SiClF3 adsorbed on Ni/Si-terminated NiSi(010) (axes b < a < c)
functional: optB88-vdW//rev-vdW-DF2
remark: the same calculation in rev-vdW-DF2 missed its lab check
binding energy to the surface (negative if bound): -0.34 eV
formation energy ΔEf with respect to gaseous HF, SiH4, HCl and H2: -5.16 eV

H2S adsorbate on a clean TiC(100) substrate, adsorbed without dissociation, 0.82/nm²
functional: r²SCAN+rVV10
remark: this method missed its lab check; at best metastable, as a reacted form is lower in r2SCAN+rVV10
ΔE_ads (negative means binding): -0.55 eV

HBr on the hydroxylated (001) facet of monoclinic-phase HfO2 bearing 7.6 bridging OH nm⁻², adsorbed without dissociation, 0.95/nm²
functional: r²SCAN+rVV10
remark: not checked against measurements; at best metastable, as a reacted form is lower in r2SCAN+rVV10
ΔE_ads (negative means binding): -0.40 eV

atomic fluorine adsorbed on rhodium (111) with silicon preadsorbed at 15.9 atoms/nm², surface cell area 1.01 nm²
functional: optB88-vdW//rev-vdW-DF2
remark: the same calculation in rev-vdW-DF2 missed its lab check on clean surfaces
binding energy to the surface (negative if bound): -4.69 eV
E_ads − E_ads(clean surface), positive if weaker: -0.95 eV

Br* on clean W(110), adsorbate loading of 0.88 per nm²
functional: rev-vdW-DF2
remark: the same calculation in r2SCAN+rVV10 missed its lab check
ΔE_ads (negative means binding): -3.90 eV
adsorption energy referenced to half a gas-phase Br2 molecule: -2.66 eV

SiH2(NMe2)2 adsorbed on Si(100)-(2×1), with one OH and one H on each dimer, and every OH on the same side of the row, adsorbed without dissociation, 0.85/nm²
functional: RPBE-D3//r²SCAN+rVV10
remark: not checked against measurements
ΔE_ads (negative means binding): -0.81 eV

BF3 adsorption on clean P4_2/mnm TiO2(110), adsorbed without dissociation, 0.87/nm²
functional: RPBE-D3//r²SCAN+rVV10
remark: not checked against measurements; depends on the slab's thickness; at best metastable, as a reacted form is lower in r2SCAN+rVV10
ΔE_ads (negative means binding): -0.42 eV

Al(CH3)3* on Al–Ni-terminated NiAl(110) with 3.7 preadsorbed Cp groups per nm², surface cell area 1.64 nm²
functional: optB88-vdW//rev-vdW-DF2
remark: the same calculation in rev-vdW-DF2 missed its lab check on clean surfaces; it may split as it lands
binding energy to the surface (negative if bound): -0.83 eV

NH3 adsorbed on the clean Cu(111) surface, adsorbed without dissociation, 1.14/nm²
functional: RPA@PBEsol//r²SCAN+rVV10
remark: this method missed its lab check
ΔE_ads (negative means binding): -0.58 eV

SiMe3Cl adsorbed on amorphous Al2O3 with 7.2 F per nm², adsorbed without dissociation, 0.90/nm²
functional: ωB97M-V//r²SCAN+rVV10
remark: not checked against measurements; one small patch, and a learned potential made the glass; the surface is metastable, as it has a lower form
ΔE_ads (negative means binding): -1.03 eV

HBr* on bixbyite In2O3(111) fluorinated with 3.4 bridging F per nm², adsorbed without dissociation, 0.56/nm²
functional: ωB97M-V//r²SCAN+rVV10
remark: not checked against measurements; at best metastable, as a reacted form is lower in r2SCAN+rVV10
ΔE_ads (negative means binding): -0.51 eV

AlMe2(OiPr) adsorbed on bare monoclinic ZrO2(-111), adsorbed without dissociation, 0.75/nm²
functional: r²SCAN+rVV10
remark: not checked against measurements; counts from the monomer, though the vapour can be largely dimers
ΔE_ads (negative means binding): -3.37 eV

MoOI adsorbate on Mo(321)
functional: rev-vdW-DF2
remark: this method missed its lab check
binding energy to the surface (negative if bound): -7.55 eV
formation energy w.r.t. Mo(s) + HI(g) + H2O(g) + H2(g): -4.11 eV

SF4 on p(2×2)-O/Ir(111), 0.25 ML O in fcc hollows, adsorbed without dissociation, 0.98/nm²
functional: r²SCAN+rVV10
remark: not checked against measurements; at best metastable, as a reacted form is lower in r2SCAN+rVV10
ΔE_ads (negative means binding): -0.82 eV

WBr5 adsorbed on Si-terminated tetragonal WSi2(112)
functional: r²SCAN+rVV10//rev-vdW-DF2
remark: the same calculation in rev-vdW-DF2 missed its lab check
binding energy to the surface (negative if bound): -3.75 eV
ΔEf (vs. W(s), HBr(g), H2(g)): -4.75 eV

N2O on Ru(0001)-(1×1)-H with H in fcc hollow sites, adsorbed without dissociation, 0.99/nm²
functional: r²SCAN+rVV10
remark: not checked against measurements
ΔE_ads (negative means binding): -0.21 eV

HCN adsorbate on the (101) surface of α-cristobalite SiO2 with a single silanol coverage of 4.9 per nm², adsorbed without dissociation, 0.61/nm²
functional: RPBE-D3//r²SCAN+rVV10
remark: the same calculation in r2SCAN+rVV10 missed its lab check
ΔE_ads (negative means binding): -0.51 eV

CH3NCH2 adsorbed on Al/Co-terminated CoAl(110)
functional: r²SCAN+rVV10//rev-vdW-DF2
remark: the same calculation in rev-vdW-DF2 missed its lab check; the slab's lower magnetic state isn't used
binding energy to the surface (negative if bound): -2.35 eV
ΔEf (vs. CH4(g), NH3(g), H2(g)): 1.14 eV

N2 on Al-terminated γ-TiAl(110)
functional: rev-vdW-DF2
remark: this method missed its lab check
binding energy to the surface (negative if bound): -1.24 eV
energy of formation from NH3(g) and H2(g): 0.44 eV

clean Si-Co-Si trilayer-terminated CoSi2(111) with adsorbed BF3, adsorbed without dissociation, 0.91/nm²
functional: vdW-DF2
remark: not checked against measurements; at best metastable, as a reacted form is lower in r2SCAN+rVV10
ΔE_ads (negative means binding): -0.21 eV

Ta(NMe2)5 adsorbed on AlN(0001), with NH2 on three in four of the top Al atoms and NH3 on the rest, adsorbed without dissociation, 1.00/nm²
functional: RPBE-D3//r²SCAN+rVV10
remark: not checked against measurements; the slab has an unscreened polarization field
ΔE_ads (negative means binding): -0.83 eV

F* on clean GaN(10-10), adsorbate loading of 1.01 per nm²
functional: RPBE-D3//r²SCAN+rVV10
remark: not checked against measurements
ΔE_ads (negative means binding): -3.65 eV
adsorption energy referenced to half a gas-phase F2 molecule: -2.67 eV

N2O on Si0.5Ge0.5(100)-(2×1):H, one H on every dimer atom, adsorbed without dissociation, 0.82/nm²
functional: rev-vdW-DF2//r²SCAN+rVV10
remark: not checked against measurements; one random arrangement of the alloy; at best metastable, as a reacted form is lower in r2SCAN+rVV10
ΔE_ads (negative means binding): -0.16 eV

H2O/IrAl(110) with mixed Al/Ir termination
functional: optB88-vdW//rev-vdW-DF2
remark: the same calculation in rev-vdW-DF2 missed its lab check
binding energy to the surface (negative if bound): -0.62 eV

CH3CH2CH2CH3 on the Si-terminated C49-TiSi2(021) surface (a < c < b)
functional: rev-vdW-DF2
remark: this method missed its lab check
binding energy to the surface (negative if bound): -0.35 eV
energy of formation from CH4(g) and H2(g): 1.60 eV

CoCp(CO)2 adsorbed on bare bixbyite Y2O3(111), adsorbed without dissociation, 0.52/nm²
functional: HSE06-D3//r²SCAN+rVV10
remark: not checked against measurements
ΔE_ads (negative means binding): -2.18 eV

SiCl4 on 4H-polytype SiC(0001) whose top Si atoms each carry one OH, adsorbed without dissociation, 1.02/nm²
functional: CCSD(T)-corrected RPA+rSE//r²SCAN+rVV10
remark: not checked against measurements; an idealized termination
ΔE_ads (negative means binding): -0.31 eV

TiF4 adsorbed on the (110) facet of Al3Ti with Al as the terminating layer
functional: r²SCAN+rVV10//rev-vdW-DF2
remark: the same calculation in rev-vdW-DF2 missed its lab check
binding energy to the surface (negative if bound): -2.68 eV
ΔEf (vs. Ti(s), HF(g), H2(g)): -8.63 eV

InMe3 adsorbed on bare β-Si3N4(0001), adsorbed without dissociation, 0.67/nm²
functional: ωB97M-V//r²SCAN+rVV10
remark: not checked against measurements; partly dissociated, with a bond stretched by over 18%; the surface is metastable, as it has a lower form; at best metastable, as a reacted form is lower in r2SCAN+rVV10
ΔE_ads (negative means binding): -3.27 eV

bare MgO(100) with adsorbed AlMe2Cl, adsorbed without dissociation, 0.71/nm²
functional: RPA+rSE@PBEsol//r²SCAN+rVV10
remark: not checked against measurements; counts from the monomer, though the vapour can be largely dimers
ΔE_ads (negative means binding): -2.13 eV

CH2 adsorbed on clean cubic TaN(100) (distorted), adsorbed without dissociation, 0.65/nm²
functional: r²SCAN+rVV10
remark: this method missed its lab check; the thin slab distorts; the surface is metastable, as it has a lower form
ΔE_ads (negative means binding): -4.17 eV

AlH3(N(CH3)3)* on mixed Al/Rh-terminated RhAl(110)
functional: optB88-vdW//rev-vdW-DF2
remark: the same calculation in rev-vdW-DF2 missed its lab check
binding energy to the surface (negative if bound): -3.03 eV
formation energy w.r.t. Al(s) + CH4(g) + NH3(g) + H2(g): -0.64 eV